HLE16 predicts that an In dopant on a Zn site in hexagonal KZnSb [P6̄m2, No. 187] (1 in 8) (remark: doubtful: the moment doesn't fit the electron count, so bands are partly filled on this k-mesh) has a net spin magnetic moment per cell of 0.556 μ_B and a maximum spin magnetic moment on a single atom of 0.156 μ_B.
MACE-MPA-0 (machine-learned potential) predicts that Zr4CuC2N [R-3m] has a compression modulus of 159 GPa.
DFT-HSE06 gives a Ga dopant on an In site (site 1 of 4) in a sheet of In₄Se₃S (6.25% Ga) a theoretical max. energy gap near EF of 2.339 eV and a theoretical highest occupied to lowest unoccupied eigenvalue gap of 2.339 eV.
DFT-r2SCAN predicts that the neutral Ga self-interstitial in hexagonal Ta₆Ga₅ [P6₃/mmc, No. 194] (44-atom cell, Ta-rich) has a defect formation energy of 0.42 eV.
DFT-HSE06 predicts that a Cl dopant on an O site (next to 2 Cu) in orthorhombic dicalcium cuprate [Immm, No. 71] (1 in 15) has a substitutional energy of 2.49 eV.
vdW-DF-cx gives a Bi dopant on a Ge site (next to 1 Ge, 2 Ir and 1 Rh) in orthorhombic Ca₂IrRhGe₄ [Amm2, No. 38] (1 in 16) a DOS within ~0.4 eV of EF of 0.434 states/eV per atom.
DFT-r2SCAN gives a Ti dopant on a Mg site (3-fold site) in hexagonal magnesium boronitride (1 in 24) (remark: doubtful: the run may have ended in a false, metastable or unconverged electronic or spin state) a substitutional energy of 0.56 eV.
DFT-r2SCAN gives a Mg dopant on an Al site (site 2 of 3) in orthorhombic InAl₆N₇ [Imm2, No. 44] (16.7% Mg) a net spin magnetic moment per cell of 1 μ_B and a maximum spin magnetic moment on a single atom of 0.469 μ_B.
DFT-r2SCAN predicts that Co substituting for Ni (site 5 of 5) in MnFeNi6 [P4/mmm] (8.33% Co) has a DOS within ~0.4 eV of EF of 0.564 states/eV per atom, a spin polarization around the Fermi energy of -43.34 %, a net spin magnetic moment per cell of 22.1 μ_B and a maximum spin magnetic moment on a single atom of 3.607 μ_B.
DFT-PBEsol predicts that a Mn dopant on a Ta site (site 2 of 2) in orthorhombic TaIr [Pmma, No. 51] (1 in 12) has a substitutional energy of 0.65 eV.
rVV10 predicts that Ta5Nb3N6 [C2/m] has a DOS within ~0.4 eV of EF of 0.350 states/eV per atom.
DFT-r2SCAN gives orthorhombic Sr₂IrAuIn₄(010) surface [Amm2, No. 38] (9.0 Å film) a DOS within ~0.2 eV of EF of 0.535 states/eV per atom.
DFT-HSE06 gives a Co dopant on an Al site in scandium orthoaluminate perovskite (1 in 8) a theoretical max. energy gap near EF of 4.874 eV and a theoretical highest occupied to lowest unoccupied eigenvalue gap of 4.874 eV.
AM05 gives orthorhombic Ge₃C [Imm2, No. 44] a DOS within ~0.2 eV of EF of 0.207 states/eV per atom.
DFT-r2SCAN predicts that a Ga dopant on a B site in tetragonal Mg₂BeRh₅B₂ [P4/mbm, No. 127] (1 in 8) (remark: doubtful: it includes the strain energy of another functional's geometry) has a substitutional energy of 1.50 eV.
r²SCAN+SOC gives a Pb dopant on a Ti site in tetragonal Ti₂Te [I4/mmm, No. 139] (1 in 18) a DOS within ~0.4 eV of EF of 0.874 states/eV per atom.
DFT-HSE06 gives a neutral vacancy on the Ag sublattice (site 1 of 3) in trigonal Mg₃AuAg₂ [P3̄m1, No. 164] (36-atom cell) (remark: doubtful) a DOS within ~0.4 eV of EF of 0.243 states/eV per atom.
HISS+SOC gives a La dopant on an Y site in tetragonal YScCu₂O₂Se₂ [P4mm, No. 99] (1 in 4) a theoretical max. energy gap near EF of 2.341 eV and a theoretical highest occupied to lowest unoccupied eigenvalue gap of 2.341 eV.
DFT-r2SCAN gives tetragonal Rb₂VCl₄Br₂(101) surface [I4/mmm, No. 139] (11.5 Å film) a surface energy per unit area of 0.04 J/m^2.
HSEsol predicts that tetragonal CoTi₂Si₂(100) surface [P4/mbm, No. 127] (11.8 Å film) has a DOS within ~0.2 eV of EF of 0.298 states/eV per atom.
r²SCAN+D3(BJ)+SOC gives cubic RhAuCuZn(110) surface [F4̄3m, No. 216] (8.5 Å film) a DOS within ~0.2 eV of EF of 0.349 states/eV per atom.
r²SCAN+D3(BJ) predicts that ZrMo2O8 [P-3m1] has an a of 5.892 Å and a lattice parameter c of 5.801 Å.
MACE-MPA-0 (machine-learned potential) predicts that a Ni dopant on a Pt site in hexagonal LuPtAs [P6₃/mmc, No. 194] (1 in 12) has a substitutional energy of 0.40 eV.
AM05 gives L21 MnCo₂Sn a DOS within ~0.4 eV of EF of 0.513 states/eV per atom, a spin polarization around the Fermi energy of 33.94 % and a maximum spin magnetic moment on a single atom of 3.152 μ_B. As measured, it has an ordered moment of 3.6 μB (L2_1, for Mn).